DFT results

Task: estimate the r2SCAN+rVV10 result for a N3≡Ga• dangling bond near the SiO₂/GaN polar-face interfaces (0.7 Å into the GaN from interface 1, the Ga face, (0001), of GaN against SiO2, total charge 0, reaction: among the atoms of Ga-F + H2O, a step that breaks Ga-O, Ga-F and O-H and forms Ga-O, Ga-O and F-H) (remark: one path at one site in one model; an end point may not be fully relaxed; may include a change elsewhere in the stack; the path dips below its end; not checked against measurements).
Answer: reaction energy (final less initial state) 1.33 eV

Task: estimate the RPBE result for Mo solute at the Σ3 (111)[11̄0] STGB in fcc Ir (areal solute density 1/0.77 nm⁻²) (remark: the same calculation in r2SCAN missed its lab check).
Answer: segregation energy from a substitutional site in bulk Ir (negative if bound) (most stable site) -0.07 eV

Q: What does r2SCAN+rVV10 give for an unsupported 6-cation-layer ZrO₂ (1̄11) slab cleaved from the monoclinic P21/c phase (bare termination, 44 Å² cell containing 1 La in place of Zr and 1 F in place of O, at the outermost cation layer) (remark: not checked against measurements; the k-mesh can miss a band edge)?
A: The ionisation energy (face near the dopants) is 6.07 eV, the ionisation energy (far face) is 6.84 eV, the electron affinity (face near the dopants) is 2.19 eV, the electron affinity (far face) is 2.97 eV and the calculated band gap (counting any surface states) is 3.88 eV.

Q: What does HSE06 give for the (F_O–La_Zr) defect complex in monoclinic ZrO₂ (space group P2₁/c) (charge +1, spin 1/2, on the O site with 3 Zr at a mean 2.09 Å, about C1 symmetry, nucleus: Zr with 7 O at 2.02 to 2.37 Å, 2.12 Å from the atom with the most spin) (remark: a lower, rearranged state exists)?
A: The quadrupole coupling eQVzz/h of ⁹¹Zr is -45.9 MHz, the field-gradient asymmetry η is 0.12, the net spin on the atom (in its Voronoi cell) is -0.015 electrons, the net s spin on the atom (in its PAW sphere) is -0.002 electrons and the net d spin on the atom (in its PAW sphere) is -0.011 electrons.

Q: What does rev-vdW-DF2//r2SCAN+rVV10 give for a neutral Bi atom on Si's site in clean Si(001)-(2×1) under +1.5% biaxial strain (2.44 nm² supercell) (remark: r2SCAN+rVV10 missed its lab check; the reference's carrier lies at the surface, so it depends on that one's depth)?
A: The segregation energy from the ninth atomic layer to the sixth atomic layer (negative if favourable) is -0.13 eV.

Task: estimate the r2SCAN-D4/SMD//B3LYP-D4 with 12 explicit outer waters result for [Ag(H₂O)₄]+ + Br- = [AgBr(H₂O)₃] + H₂O (aqueous) (remark: the same calculation in ωB97M-V/SMD missed its lab check; the method's mean absolute error on like measurements is 2.9 log units).
Answer: log10 of the binding constant at 25 °C 3.9

Q: What does rev-vdW-DF2 give for TiCpCl3 adsorbed on Al-terminated Al3Ti(110) precovered with 17.1 H per nm² (1.4 nm² cell) (remark: the layer rearranges into a higher form than its reference, and a lower one may exist; the search may have missed a lower arrangement of the layer)?
A: The shortest bond from adsorbate Cl to surface Al is 2.31 Å, the longest Ti-C bond length within the adsorbate is 2.39 Å, the longest C-C bond length within the adsorbate is 1.43 Å and the longest Ti-Cl bond length within the adsorbate is 2.56 Å.

Task: estimate the RPBE//rev-vdW-DF2 result for the overall reaction Ti(CH₃CH(CH₃)O)4(g) + 4 SiH₃Cl(g) → TiSi₂(s) + 4 CH₃C(CH₃)O(g) + 2 SiCl₂(g) + 8 H₂(g) (remark: this method missed its lab check, putting depositions too far uphill).
Answer: electronic reaction energy 6.95 eV, reaction free energy with each gas at 1 bar (200 °C) 0.06 eV, reaction free energy with each gas at 1 bar (300 °C) -1.17 eV and reaction free energy with each gas at 1 bar (400 °C) -2.40 eV

Q: What does r2SCAN on r2SCAN+rVV10 geometries give for a surface Ti atom (bonded to 5 O, and to O of the adsorbate; 1.5 Å below the adsorbate-free surface's top heavy atom) beside the adsorbed product of the step O-TiBr3* + H2O → O-TiBr2(OH)* + HBr (earlier: TiBr4 binds at O-H and loses Br as HBr) on anatase TiO₂(001) hydroxylated to 4.7 terminal OH groups/nm² (0.78 nm⁻² coverage) (remark: the real surface's full reconstruction is left out; the product may have lower forms; less sure, as electrons probably drifted into a level that the hole pulls down)?
A: The Bader charge of Ti (with the core hole, counting its charge) is 2.13 e.

Q: What does HSE06 give for Se_N at an interfacial N dangling bond with three Ga back-bonds in Si₃N₄ on the polar faces of Al₀.₂₅Ga₀.₇₅N (N-face Al₀.₂₅Ga₀.₇₅N(0001̄)/Si₃N₄, interface no. 2, 1.0 Å on the Al₀.₂₅Ga₀.₇₅N side) (remark: one site in one model; this method missed its lab check)?
A: The transition level above valence band of Al0.25Ga0.75N (+2/+1) is 1.05 eV and the transition level above valence band of Al0.25Ga0.75N (+1/0) is 1.26 eV.

Task: estimate the HSE06 result for an O atom (bonded to 4 Ga at 1.90 to 2.19 Å; 4.8 Å from the defect's centre; 3.5 Å into the β-Ga2O3 from the interface) at an O vacancy (charge +2; 3.1 Å into the β-Ga2O3 from the interface) in a stack of non-crystalline Al₂O₃ on the (2̄01) plane of beta-phase Ga₂O₃ (remark: one small model of the interface; the glass has partly ordered).
Answer: intrinsic-atomic-orbital (IAO) charge of O (ground state) -0.76 e

Task: estimate the RPBE//rev-vdW-DF2 result for Si-terminated NbSi₂(101̄2) with 5.9 N per nm² preadsorbed plus a further adsorbed N atom (supercell area of 1.53 nm²) (remark: the same calculation in rev-vdW-DF2 missed its lab check on clean surfaces; the surface itself rearranges; the layer rearranges into a lower form than its reference).
Answer: formation energy (against NH3(g) and H2(g)) 0.65 eV and change in adsorption energy from the clean surface (positive if weaker) 0.58 eV

Q: What does HSE06 give for Si on Hf's site next to Si on Hf's site in HfZrO4 (space group Pc) (polar orthorhombic phase, Hf and Zr in alternate (001) planes, charge +1, spin 1/2, about C1 symmetry, nucleus: O with 1 Si at 1.75 Å and 2 Zr at 2.18 to 2.32 Å, 2.21 Å from the atom with the most spin) (remark: a lower, rearranged state exists)?
A: The principal ¹⁷O hyperfine value (smallest in size) is -5.65 MHz, the principal ¹⁷O hyperfine value (middle in size) is -6.07 MHz, the principal ¹⁷O hyperfine value (largest in size) is -128 MHz and the core-polarization part of the isotropic ¹⁷O hyperfine coupling is 34.5 MHz.

Task: estimate the optB88-vdW//rev-vdW-DF2 result for SiH₃SiH₂ adsorbed on the (100) face of CoSi terminated by both cobalt and silicon and already bearing 13.7 silicon adatoms per square nanometer (supercell area of 1.17 nm²) (remark: the same calculation in rev-vdW-DF2 missed its lab check on clean surfaces).
Answer: formation energy (against SiH4(g) and H2(g)) -0.92 eV and change in adsorption energy from the clean surface (positive if weaker) 1.20 eV

Q: What does PBEsol ΔSCF on r2SCAN+rVV10 geometries give for a C atom (bonded to H and 3 C; one of 3 alike) of intact adsorbed Al(iBu)3 on (101) surface of α-cristobalite SiO₂ with a single-silanol density of 4.9 nm⁻² (0.61 nm⁻² coverage) (remark: not checked against measurements)?
A: The core-level C 1s binding-energy shift (relative to C bonded to H and 3 C in gaseous Al(iBu)3) is -0.66 eV.

Q: What does rev-vdW-DF2 give for HI adsorbed on Al/Sc-terminated Al3Sc(111) precovered with 6.0 I per nm² (1.16 nm² cell) (remark: this method missed its lab check on clean surfaces; it binds differently on the clean surface)?
A: The change in adsorption energy from the clean surface (positive if weaker) is 0.28 eV.